r²SCAN on HSE06 geometries gives a lithium interstitial next to a boron substitutional on silicon in low quartz (silica) (charge -1, spin 1/2, about C1 symmetry, nucleus: B with 4 O at 1.43 to 1.50 Å and 1 Li at 2.42 Å, part of the defect, 4.84 Å from the atom with the most spin) (remark: this charge is never the stable one) a boron-11 quadrupole coupling constant (QCC) of -0.68 MHz and a net unpaired spin inside the atomic Voronoi polyhedron of 0.000 electrons.
HSE06 predicts that a chromium substitutional on boron in c-boron nitride (charge -2, spin 5/2, about Td symmetry, nucleus: B with 4 N at 1.48 to 1.59 Å, 2.58 Å from the atom with the most spin, mean of 12 alike) has a boron-11 quadrupole coupling constant (QCC) of -0.82 MHz, an electric field gradient asymmetry parameter of 0.20, a net unpaired spin inside the atomic Voronoi polyhedron of 0.039 electrons, a PAW-sphere s spin population of the atom of 0.002 electrons and an atomic p spin population ρp (PAW sphere) of 0.007 electrons.
HSE06 gives a chlorine substitutional on carbon next to a boron substitutional on silicon in 4H-silicon carbide (4H polytype, charge -1, spin 1/2, on the hexagonal site of C and the quasi-cubic site of Si, about C1 symmetry, nucleus: B with 3 C at 1.65 Å, part of the defect, 3.91 Å from the atom with the most spin) a boron-11 quadrupole coupling constant (QCC) of 3.96 MHz, an electric field gradient asymmetry parameter of 0.03, a net unpaired spin inside the atomic Voronoi polyhedron of 0.003 electrons and an atomic p spin population ρp (PAW sphere) of 0.001 electrons.